Relaxed structures from a DFT study of Be on In's site next to P on In's site in InP (F-43m)

They can include metastable forms and reference structures, such as a clean host or a free molecule. Learned potentials proposed many of the starting structures, and made any amorphous part.

A periodic cell (BeIn126P129, charge +1), relaxed in DD-r2SCAN (10.3% exact exchange):
256
Lattice="-11.784 11.784 11.784 11.784 -11.784 11.784 11.784 11.784 -11.784" pbc="T T T"
In 11.811 8.925 -8.887
In 8.932 11.797 -8.924
P 7.363 7.366 -7.362
P 13.242 7.407 -7.396
P 10.314 10.318 -7.368
In 11.784 5.918 -5.908
In 17.67 5.895 -5.897
In 8.845 8.844 -5.896
In 5.924 11.784 -5.923
In 8.846 14.718 -5.917
P 13.256 4.434 -4.431
P 4.415 7.359 -4.415
P 10.303 7.363 -4.417
P 7.366 10.312 -4.42
P 4.436 13.251 -4.433
In 11.787 2.956 -2.954
In 8.823 5.881 -2.95
In 2.957 11.776 -2.956
In 5.868 14.759 -2.953
In 2.943 5.885 -2.937
In 14.746 5.88 -2.948
In 5.892 8.835 -2.949
In 11.785 8.84 -2.949
In 8.826 11.798 -2.948
P 7.367 1.475 -1.472
P 13.254 1.479 -1.474
P 4.386 4.387 -1.457
P 10.309 4.42 -1.476
P 16.227 4.397 -1.477
P 1.478 7.368 -1.466
P 7.351 7.351 -1.472
P 13.265 7.359 -1.479
P 4.422 10.309 -1.472
P 10.302 10.314 -1.477
P 1.478 13.246 -1.474
P 7.344 13.279 -1.475
P 4.365 16.259 -1.485
P 1.315 1.333 -1.295
Be 0.124 0.017 0.017
In 5.9 0.015 0.016
In 11.784 0.011 0.011
In 2.89 2.893 -0.005
In 14.74 2.938 -0.002
In 8.839 2.953 0.005
In 0.004 5.889 0.004
In 5.876 5.873 0.003
In 11.788 5.89 -0.01
In 2.957 8.834 0.011
In 8.828 8.834 -0.011
In -0.004 11.775 0.002
In 5.885 11.791 -0.002
In 2.934 14.741 -0.009
P 1.315 -1.295 1.333
P 22.275 1.258 1.259
P 19.198 4.366 1.447
P 1.462 16.259 1.421
P 4.33 19.199 1.408
P 7.367 -1.472 1.475
P 13.254 -1.474 1.479
P 4.415 1.477 1.477
P 10.314 1.494 1.494
P 16.22 1.463 1.463
P 1.47 4.41 1.474
P 7.371 4.426 1.486
P 13.259 4.418 1.471
P -1.475 7.364 1.474
P 4.436 7.363 1.494
P 10.309 7.364 1.464
P 1.477 10.31 1.477
P 7.362 10.311 1.472
P -1.477 13.254 1.479
P 4.411 13.271 1.466
P 7.339 16.226 1.462
P -1.469 19.172 1.491
In -0.015 2.845 2.846
In 2.89 -0.006 2.894
In 14.74 -0.002 2.938
In 5.89 2.947 2.948
In 17.704 2.932 2.932
In 2.944 5.882 2.946
In 14.748 5.877 2.932
In -0.001 8.835 2.945
In 11.783 8.84 2.918
In 2.948 11.789 2.945
In 8.825 11.798 2.933
In 5.883 14.743 2.942
In -0.003 14.759 2.921
In 2.93 17.706 2.936
In 11.787 -2.955 2.956
In 8.839 0.004 2.953
In 11.788 2.974 2.974
In 8.845 5.903 2.954
In 5.915 8.839 2.972
In -2.96 11.784 2.961
In -2.951 17.679 2.955
P 13.256 -4.432 4.434
P 4.386 -1.457 4.388
P 10.309 -1.477 4.42
P 16.227 -1.477 4.397
P 19.198 1.447 4.366
P 1.47 1.473 4.41
P 7.371 1.486 4.426
P 13.259 1.471 4.418
P -1.455 4.361 4.362
P 4.431 4.427 4.428
P 16.218 4.408 4.408
P -4.41 7.356 4.412
P 1.472 7.36 4.415
P 13.257 7.369 4.402
P -1.472 10.313 4.418
P 4.425 10.314 4.427
P 10.315 10.311 4.403
P -4.445 13.246 4.442
P 1.472 13.279 4.4
P 7.362 13.266 4.419
P -1.475 16.207 4.419
P 4.405 16.221 4.402
P 10.321 4.477 4.477
P 7.418 7.379 4.476
In 11.784 -5.909 5.918
In 17.67 -5.897 5.895
In 8.823 -2.951 5.881
In 2.943 -2.938 5.885
In 14.746 -2.948 5.881
In 0.004 0.003 5.89
In 5.876 0.003 5.873
In 11.788 -0.01 5.891
In 2.944 2.946 5.883
In 14.748 2.932 5.878
In 8.845 2.954 5.904
In -5.874 5.878 5.878
In -0.004 5.856 5.856
In 5.898 5.902 5.903
In 11.844 5.933 5.933
In -2.938 8.831 5.889
In 2.937 8.838 5.889
In 14.694 8.783 5.934
In 8.865 8.908 5.932
In -5.922 11.777 5.929
In 0.001 11.797 5.88
In 5.891 11.797 5.897
In 11.719 11.76 5.936
In -2.955 14.728 5.895
In 2.946 14.742 5.886
P -1.464 7.346 7.346
P 7.363 -7.362 7.366
P 13.242 -7.396 7.407
P 4.415 -4.416 7.359
P 10.303 -4.417 7.363
P 1.478 -1.466 7.368
P 7.351 -1.473 7.351
P 13.265 -1.479 7.359
P -1.475 1.474 7.364
P 4.436 1.494 7.363
P 10.309 1.464 7.364
P -4.41 4.411 7.356
P 1.472 4.415 7.36
P 13.257 4.402 7.369
P 7.418 4.475 7.379
P -7.343 7.368 7.368
P 4.413 7.367 7.367
P -4.41 10.311 7.365
P 1.468 10.316 7.359
P 7.369 10.323 7.396
P -1.471 13.261 7.362
P 4.418 13.263 7.367
P -4.447 16.179 7.372
P 10.485 7.564 7.564
P 13.084 10.146 7.559
In 8.844 -5.897 8.845
In 5.892 -2.95 8.836
In 11.785 -2.949 8.84
In 2.957 0.011 8.835
In 8.828 -0.012 8.835
In -0.001 2.945 8.835
In 11.783 2.917 8.84
In 5.915 2.972 8.839
In -2.938 5.888 8.832
In 2.937 5.889 8.838
In 14.694 5.934 8.783
In -5.87 8.846 8.847
In -0.001 8.83 8.83
In 5.873 8.841 8.841
In 8.93 11.725 8.842
In -2.938 11.788 8.842
In 2.939 11.786 8.836
In -5.932 14.701 8.848
In 5.932 14.696 8.844
In 11.811 -8.888 8.926
In 8.865 5.932 8.908
P 11.771 8.885 8.886
In -8.933 11.786 8.989
P 13.084 7.558 10.147
P 10.314 -7.368 10.318
P 7.366 -4.421 10.312
P 4.422 -1.472 10.309
P 10.302 -1.478 10.314
P 1.477 1.476 10.31
P 7.362 1.472 10.311
P -1.472 4.418 10.313
P 4.425 4.426 10.314
P 10.315 4.403 10.312
P -4.41 7.365 10.311
P 1.468 7.359 10.317
P 7.369 7.396 10.324
P -7.35 10.313 10.314
P -1.466 10.313 10.313
P 4.412 10.314 10.314
P 10.625 10.261 10.261
P 7.432 13.202 10.304
In 8.93 8.841 11.725
In 8.932 -8.924 11.798
In 5.924 -5.924 11.784
In 2.957 -2.957 11.776
In 8.826 -2.948 11.798
In -0.004 0.002 11.775
In 5.885 -0.002 11.791
In 2.948 2.945 11.79
In 8.825 2.933 11.798
In -2.96 2.961 11.784
In -5.922 5.929 11.777
In 0.001 5.879 11.798
In 5.891 5.897 11.797
In 11.719 5.936 11.761
In -2.938 8.842 11.788
In 2.939 8.836 11.787
In -8.933 8.989 11.787
In 5.914 11.773 11.773
P 1.478 -1.474 13.246
P 7.432 10.303 13.202
P 4.436 -4.433 13.252
P 7.344 -1.475 13.279
P -1.477 1.479 13.254
P 4.411 1.466 13.272
P 1.472 4.4 13.28
P 7.362 4.418 13.266
P -1.471 7.362 13.262
P 4.418 7.367 13.263
In 8.846 -5.917 14.718
In 2.934 -0.009 14.741
In 5.883 2.941 14.744
In -2.955 5.895 14.728
In 2.946 5.886 14.742
In -5.932 8.848 14.702
In 5.932 8.844 14.696
In 5.868 -2.953 14.759
In -0.003 2.92 14.76
P -1.475 4.419 16.207
P 4.405 4.402 16.222
P -4.447 7.372 16.179
P 4.365 -1.485 16.259
P 1.462 1.421 16.26
In 2.93 2.936 17.707
In -2.951 2.955 17.679
P 4.33 1.408 19.199
P -1.469 1.491 19.172

A periodic cell (BeIn126P129, net moment 1 μB), relaxed in DD-r2SCAN (10.3% exact exchange):
256
Lattice="-11.784 11.784 11.784 11.784 -11.784 11.784 11.784 11.784 -11.784" pbc="T T T"
P 13.262 7.361 -7.362
P 10.327 10.305 -7.374
In 11.783 5.888 -5.89
In 8.836 8.838 -5.897
In 14.733 8.83 -5.884
In 8.848 14.715 -5.911
P 7.345 4.41 -4.411
P 10.305 7.362 -4.42
P 7.362 10.306 -4.422
In 5.879 8.826 -2.95
In 2.958 11.789 -2.96
In 5.887 14.737 -2.954
In 11.782 2.944 -2.944
In 8.826 5.888 -2.945
In 14.747 5.871 -2.941
In 11.785 8.83 -2.943
In 8.835 11.782 -2.944
P 7.367 1.474 -1.468
P 4.351 4.35 -1.453
P 10.308 4.421 -1.473
P 16.231 4.385 -1.484
P 7.336 7.341 -1.47
P 1.473 7.369 -1.472
P 13.266 7.354 -1.475
P 4.418 10.312 -1.477
P 10.305 10.301 -1.472
P 1.479 13.257 -1.478
P 7.36 13.262 -1.478
P 4.407 16.217 -1.481
In 20.583 2.882 -0.155
In 5.897 -0.002 0.001
In 2.869 2.873 0.044
In 14.736 2.941 -0.004
In 8.837 2.955 0.009
In 5.853 5.857 0.004
In 11.782 5.893 0.002
In 17.689 5.865 -0.007
In 2.948 8.843 0.005
In 8.82 8.825 -0.001
In 14.735 8.829 0.002
In 0.012 11.788 0.013
In 5.891 11.785 0
In 11.783 11.781 -0.001
In 2.945 14.734 -0.001
In 5.894 17.672 0
In 2.936 20.627 0.03
P 22.195 1.355 1.221
P 16.233 1.458 1.434
P 19.187 4.355 1.425
P 7.367 -1.475 1.474
P 1.457 -1.439 1.458
P 4.414 1.456 1.484
P 10.313 1.481 1.478
P 1.463 4.432 1.464
P 7.365 4.432 1.488
P 13.26 4.417 1.47
P 16.215 7.349 1.469
P -1.473 7.369 1.474
P 4.421 7.368 1.48
P 10.307 7.367 1.474
P 1.49 10.318 1.491
P 7.36 10.309 1.471
P 13.257 10.306 1.472
P -1.479 13.257 1.48
P 4.417 13.259 1.472
P 10.31 13.254 1.471
P 1.467 16.212 1.468
P 7.365 16.198 1.476
In 20.674 -0.054 2.869
In 8.839 0.005 2.946
In 14.746 0.002 2.923
In 0.043 2.873 2.87
In 17.688 2.93 2.919
In 5.89 2.953 2.949
In 14.731 5.888 2.945
In 0.004 8.843 2.949
In 8.834 11.783 2.949
In -0.002 14.734 2.946
In 2.949 17.67 2.95
In 0.03 20.627 2.937
In 2.956 -0.031 2.956
In 11.782 2.962 2.957
In 2.951 5.897 2.952
In 8.833 5.922 2.975
In 5.899 8.842 2.966
In 11.775 8.845 2.952
In -2.961 11.789 2.959
In 2.976 11.783 2.977
In 5.895 14.721 2.953
P 7.371 -4.424 4.423
P 19.143 -4.417 4.416
P 4.434 -1.485 4.435
P 10.314 -1.469 4.417
P 16.204 -1.474 4.414
P 1.483 1.456 4.415
P 7.366 1.48 4.422
P 13.269 1.476 4.406
P 19.209 1.454 4.353
P -1.454 4.35 4.351
P 4.426 4.43 4.427
P 10.315 4.446 4.441
P 16.218 4.407 4.403
P 1.479 7.368 4.422
P 13.254 7.365 4.418
P -1.478 10.312 4.419
P 10.303 10.313 4.424
P 7.361 13.249 4.422
P 1.472 13.259 4.418
P -1.482 16.217 4.408
P 4.419 16.199 4.42
P 7.386 7.411 4.467
P 4.465 10.326 4.465
In 14.729 -2.952 5.893
In 8.841 -2.942 5.89
In 0 -0.002 5.898
In 5.9 0.004 5.901
In 11.791 0.007 5.884
In 17.708 -0.001 5.856
In 2.948 2.953 5.891
In 8.839 2.959 5.898
In 14.733 2.953 5.886
In 0.003 5.857 5.854
In 5.901 5.916 5.902
In 11.776 5.936 5.93
In 17.676 5.888 5.883
In -2.951 8.826 5.88
In 2.965 8.842 5.899
In 14.72 8.84 5.891
In -0.001 11.785 5.891
In 11.692 11.818 5.947
In -2.955 14.737 5.888
In 2.952 14.721 5.896
In 8.838 14.674 5.938
In 5.893 17.67 5.893
In 8.819 8.929 5.978
In 5.98 11.763 5.981
P 16.223 1.472 7.339
P -4.412 4.41 7.346
P -1.47 7.341 7.336
P 13.227 10.32 7.348
P 4.422 -4.424 7.372
P 10.315 -4.414 7.362
P 16.18 -4.445 7.375
P 1.473 -1.475 7.368
P 7.372 -1.472 7.373
P 13.26 -1.469 7.36
P -1.469 1.474 7.368
P 4.421 1.48 7.367
P 10.314 1.477 7.363
P 1.487 4.432 7.366
P 7.374 4.438 7.375
P 13.257 4.429 7.366
P 4.467 7.411 7.387
P 10.319 7.434 7.421
P -4.422 10.306 7.363
P 1.47 10.309 7.361
P 4.422 13.249 7.362
P -1.478 13.262 7.36
P 1.475 16.198 7.366
P 7.36 16.199 7.36
P 10.119 13.108 7.494
P 7.557 10.491 7.557
In 8.817 -5.875 8.818
In 14.696 -5.928 8.846
In 5.889 -2.942 8.842
In 11.785 -2.939 8.836
In 2.945 0.005 8.84
In 8.844 0.005 8.845
In 0.009 2.955 8.838
In 5.897 2.959 8.84
In 11.786 2.951 8.839
In -2.946 5.888 8.827
In 2.974 5.922 8.834
In 8.848 5.919 8.849
In 14.707 5.922 8.843
In -5.898 8.838 8.837
In -0.002 8.825 8.821
In 5.977 8.929 8.82
In -2.945 11.782 8.836
In 2.948 11.783 8.835
Be 8.82 11.876 8.821
In -5.911 14.715 8.848
In 5.937 14.674 8.839
In 11.748 8.966 8.909
P 7.493 13.108 10.12
P 10.231 10.681 10.232
P 10.293 -7.34 10.294
P 7.361 -4.414 10.316
P 4.416 -1.469 10.314
P 10.319 -1.467 10.32
P 1.478 1.481 10.314
P 7.362 1.477 10.315
P -1.474 4.421 10.308
P 4.44 4.446 10.316
P 10.312 4.424 10.313
P -4.42 7.362 10.306
P 1.474 7.367 10.308
P 7.42 7.434 10.32
P 13.229 7.415 10.316
P -7.374 10.305 10.328
P -1.473 10.301 10.305
P 4.424 10.313 10.304
P 1.47 13.254 10.311
P 11.626 11.815 11.627
In 8.908 8.966 11.749
In 5.946 11.818 11.692
In 11.769 -5.881 11.769
In 8.836 -2.939 11.786
In 5.883 0.007 11.792
In -2.945 2.944 11.783
In 2.956 2.962 11.783
In 8.838 2.951 11.786
In 0.001 5.893 11.783
In 5.929 5.936 11.776
In 11.78 5.908 11.781
In -2.944 8.83 11.786
In 2.952 8.845 11.776
In -0.002 11.781 11.784
P 10.316 7.415 13.229
P 7.348 10.32 13.228
P 7.36 -1.469 13.261
P 4.406 1.476 13.269
P 1.469 4.417 13.26
P 7.365 4.429 13.258
P -7.363 7.361 13.262
P -1.475 7.354 13.267
P 4.417 7.365 13.255
P 1.472 10.306 13.258
In 8.845 -5.928 14.696
In 5.892 -2.952 14.73
In 2.922 0.002 14.747
In -0.005 2.941 14.737
In 5.885 2.953 14.734
In -2.942 5.871 14.748
In 2.945 5.888 14.732
In 8.842 5.922 14.707
In -5.884 8.83 14.734
In 0.001 8.829 14.736
In 5.89 8.84 14.721
P 7.375 -4.445 16.181
P 4.413 -1.474 16.205
P 1.433 1.458 16.234
P 7.338 1.472 16.224
P -1.484 4.385 16.232
P 4.402 4.407 16.219
P 1.468 7.349 16.216
In 5.855 -0.001 17.709
In 2.919 2.93 17.689
In -0.007 5.865 17.69
In 5.883 5.888 17.676
P 4.416 -4.417 19.143
P 4.352 1.454 19.21
P 1.424 4.355 19.188
In -0.156 2.882 20.584
In 2.868 -0.054 20.675
P 1.22 1.355 22.195

A periodic cell (BeIn126P129, charge -1), relaxed in DD-r2SCAN (10.3% exact exchange):
256
Lattice="-11.784 11.784 11.784 11.784 -11.784 11.784 11.784 11.784 -11.784" pbc="T T T"
In 11.864 8.998 -8.907
P 13.281 7.466 -7.39
P 10.294 10.323 -7.401
In 11.808 5.957 -5.931
In 8.842 8.847 -5.907
In 8.851 14.711 -5.915
In 5.891 17.673 -5.891
P 7.349 4.408 -4.405
P 13.243 4.444 -4.434
P 16.217 7.327 -4.376
P 4.414 7.355 -4.413
P 10.306 7.373 -4.424
P 7.366 10.309 -4.424
P 4.43 13.265 -4.427
In 11.773 2.959 -2.956
In 11.794 8.851 -2.966
In 2.952 11.793 -2.951
In 8.873 11.786 -2.986
In 2.941 5.87 -2.941
In 8.832 5.891 -2.95
In 14.729 5.872 -2.925
In 5.892 8.831 -2.944
In 5.891 14.746 -2.944
In 2.935 17.726 -2.906
P 4.369 4.364 -1.451
P 10.287 4.408 -1.465
P 16.202 4.4 -1.456
P 7.341 7.335 -1.461
P 1.482 7.368 -1.475
P 13.245 7.363 -1.474
P 4.421 10.315 -1.476
P 10.308 10.304 -1.479
P 1.481 13.268 -1.47
P 7.383 13.256 -1.501
P 4.421 16.229 -1.463
P 7.29 1.445 -1.407
P 1.477 19.222 -1.421
In 2.787 2.888 -0.056
In 8.811 2.926 0.01
In 14.724 2.934 0.009
In 20.653 2.893 -0.005
In 5.859 5.841 0.009
In 11.768 5.889 -0.001
In 17.69 5.867 0.011
In 2.951 8.839 0.002
In 8.825 8.825 -0.008
In 14.729 8.831 -0.004
In 0.028 11.795 0.029
In 5.902 11.792 -0.013
In 11.779 11.783 -0.004
In 2.948 14.749 0.005
In 0.008 17.709 0.009
In 5.786 -0.045 0.077
P 1.28 -1.066 1.282
P 22.204 1.331 1.265
P 1.444 4.443 1.445
P 7.338 -1.483 1.504
P 4.119 1.369 1.535
P 10.308 1.47 1.479
P 16.199 1.462 1.477
P 7.283 4.328 1.502
P 13.249 4.42 1.473
P 19.17 4.384 1.467
P 10.274 7.335 1.478
P -1.477 7.368 1.483
P 4.419 7.358 1.474
P 16.207 7.356 1.471
P 1.493 10.312 1.495
P 7.361 10.31 1.466
P 13.246 10.3 1.471
P -1.471 13.268 1.482
P 4.424 13.263 1.468
P 10.302 13.262 1.464
P 1.478 16.224 1.48
P -1.423 19.222 1.479
P 2.708 -0.007 2.71
In 20.677 0.037 2.85
In -0.058 2.888 2.788
In 17.68 -2.938 2.937
In 14.723 -0.007 2.947
In 17.68 2.938 2.945
In 8.789 5.842 2.945
In -2.943 5.87 2.943
In 2.926 5.886 2.927
In 14.725 5.892 2.946
In 5.891 8.836 2.947
In 11.761 8.822 2.941
In 8.831 11.787 2.942
In 0.004 14.749 2.95
In 5.886 14.75 2.944
In -2.907 17.726 2.936
In 2.942 17.73 2.944
In 8.825 -0.002 2.95
In 5.78 2.822 2.982
In 11.777 2.952 2.954
In 0 8.839 2.952
In -2.952 11.793 2.953
In 2.961 11.793 2.963
In 5.893 -2.928 3.068
P 1.534 1.37 4.121
P 19.147 -4.416 4.417
P 10.308 -1.476 4.421
P 16.201 -1.476 4.421
P 7.35 1.442 4.448
P 13.256 1.479 4.425
P 19.177 1.456 4.382
P -1.453 4.364 4.37
P 4.402 4.413 4.404
P 10.308 4.429 4.434
P 16.203 4.417 4.416
P -4.415 7.355 4.416
P 1.472 7.358 4.42
P 7.36 7.357 4.421
P 13.251 7.368 4.419
P -1.478 10.315 4.423
P 4.432 10.313 4.433
P 10.3 10.307 4.413
P -4.428 13.265 4.431
P 1.467 13.263 4.426
P 7.356 13.264 4.411
P -1.464 16.229 4.422
P 4.41 16.229 4.411
P 4.512 -1.449 4.513
In 0.075 -0.045 5.788
In 2.981 2.822 5.782
In 5.903 -5.896 5.904
In 8.856 -2.966 5.909
In 14.728 -2.951 5.895
In 3.067 -2.928 5.894
In 11.778 0.004 5.893
In 17.691 0.004 5.873
In 8.827 2.944 5.888
In 14.725 2.962 5.903
In 0.008 5.841 5.86
In 5.888 5.879 5.889
In 11.775 5.919 5.917
In -2.946 8.831 5.893
In 2.946 8.836 5.892
In 8.836 8.836 5.903
In 14.72 8.846 5.897
In -0.014 11.792 5.903
In 5.91 11.787 5.912
In 11.776 11.779 5.892
In -2.945 14.746 5.893
In 2.942 14.75 5.887
In 8.839 14.721 5.892
In -5.892 17.673 5.892
In 5.974 -0.104 5.975
P 1.503 -1.483 7.339
P -1.409 1.445 7.292
P 1.5 4.328 7.284
P -1.463 7.335 7.342
P 10.333 -4.433 7.377
P 13.259 -1.466 7.364
P 4.447 1.441 7.351
P 10.315 1.485 7.373
P -4.407 4.408 7.351
P 7.369 4.426 7.371
P 13.263 4.45 7.386
P 4.42 7.357 7.362
P 10.325 7.408 7.406
P -4.425 10.309 7.367
P 1.465 10.31 7.362
P 7.389 10.319 7.391
P 13.247 10.312 7.367
P 10.299 13.247 7.358
P -1.502 13.256 7.384
P 4.41 13.264 7.358
P 7.368 16.191 7.369
P 7.463 -1.507 7.464
In 8.839 -5.899 8.84
In 11.795 -2.943 8.842
In 2.949 -0.002 8.827
In 0.009 2.926 8.812
In 5.887 2.944 8.829
In 11.788 2.964 8.844
In 2.943 5.842 8.79
In -2.951 5.891 8.833
In 8.842 5.912 8.843
In -5.909 8.847 8.843
In -0.009 8.825 8.826
In 5.902 8.836 8.838
In 2.94 11.787 8.833
In 5.891 14.721 8.84
In 5.907 -2.966 8.857
In 8.894 0.008 8.895
In 11.757 8.926 8.916
In -2.987 11.786 8.874
In 8.896 11.761 8.897
In -5.917 14.711 8.852
P 10.302 -7.371 10.304
P 7.376 -4.433 10.334
P 4.42 -1.476 10.31
P 1.477 1.47 10.31
P 7.371 1.485 10.317
P -1.467 4.408 10.288
P 4.433 4.429 10.31
P 10.319 4.44 10.32
P 1.477 7.335 10.275
P -4.425 7.373 10.308
P 7.404 7.408 10.327
P -7.402 10.323 10.296
P -1.481 10.304 10.309
P 4.411 10.307 10.301
P 7.357 13.247 10.3
P 1.463 13.262 10.303
P 10.353 -1.476 10.354
P 10.459 10.489 10.46
Be 11.71 -11.705 11.712
In 11.76 -5.876 11.762
In 8.841 -2.943 11.796
In 5.892 0.004 11.78
In -2.958 2.959 11.774
In 2.952 2.952 11.779
In 8.843 2.964 11.789
In -0.003 5.889 11.769
In 5.915 5.919 11.777
In -5.932 5.957 11.809
In 2.939 8.823 11.763
In -2.967 8.851 11.795
In 8.915 8.926 11.759
In -0.005 11.783 11.78
In 5.891 11.779 11.778
In -8.909 8.998 11.865
P -4.435 4.444 13.244
P -1.476 7.363 13.246
P 1.47 10.3 13.248
P 7.366 10.312 13.248
P 7.362 -1.466 13.261
P 4.423 1.479 13.257
P 1.471 4.42 13.25
P 7.385 4.45 13.264
P 4.417 7.368 13.252
P -7.392 7.466 13.283
In 5.894 -2.951 14.73
In 2.946 -0.007 14.724
In 0.008 2.934 14.725
In 5.902 2.962 14.727
In -2.926 5.872 14.731
In 2.945 5.892 14.727
In -0.005 8.831 14.731
P 4.419 -1.476 16.202
P 1.476 1.462 16.2
P -1.458 4.4 16.203
P 4.414 4.417 16.204
P -4.377 7.327 16.219
P 1.469 7.356 16.209
In 5.871 0.004 17.693
In 2.944 2.938 17.681
In 0.01 5.867 17.691
P 4.416 -4.416 19.148
P 4.381 1.456 19.178
P 1.465 4.384 19.172
In 2.848 0.037 20.679
In -0.007 2.892 20.655
P 1.264 1.331 22.206
